ordered Mg0.25Cd0.75Se (P-43m, #215), Cd vacancy (V_Cd), under the most favorable growth conditions for the defect | r2SCAN+rVV10 with HSE06 band edges | formation energy at the VBM for charge state +4 2.25 eV | formation energy at the VBM for charge state +3 1.73 eV | formation energy at the VBM for charge state +2 1.57 eV | formation energy at the VBM for charge state +1 2.48 eV | formation energy at the VBM for charge state 0 2.62 eV | formation energy at the VBM for charge state -1 2.94 eV
Ba2Ca(BO3)2 (C2/m, #12), Gd substituting for Ca (Gd_Ca) | r2SCAN with HSE06 band edges | number of unpaired non-4f electrons (q = +1) 0.00 | number of unpaired non-4f electrons (q = 0) 1 | number of unpaired non-4f electrons (q = -1) 0.00
ZnTe, Hf substituting for Zn (Hf_Zn) | DFT-HSE06 | emission FWHM at 300 K for electron capture in charge state +2 0.23 eV
ordered Sn0.5Ge0.5Se (110) (Pmc21, #26), outermost layer Se, subsurface Se and SnGe | r2SCAN+rVV10 | vertical relaxation of surface selenium (negative towards the centre of the slab) 0.12 angstrom